DFT results

PtO2(O2) (C2/m) by r2SCAN+rVV10 -> max. atomic-sphere spin moment m_s 0.56 Bohr magnetons
CaNiSn4 (Cmcm) by DFT-r2SCAN -> cell volume per atom 23.9 A^3/atom
MnVCl6 (P1) by DFT-HSE06 -> calculated minimum direct band gap 1.53 eV
Na3VSi4O11·H2O (P-1) by r2SCAN+U -> vanadium 3d occupation number per atom 3.1, DOS-weighted average of E − E_VBM over occupied V 3d states -2.16 eV, hydrogen 1s occupation number per atom 0.4, DOS-weighted average of E − E_VBM over occupied H 1s states -8.95 eV, silicon 3p occupation number per atom 0.9, DOS-weighted average of E − E_VBM over occupied Si 3p states -6.64 eV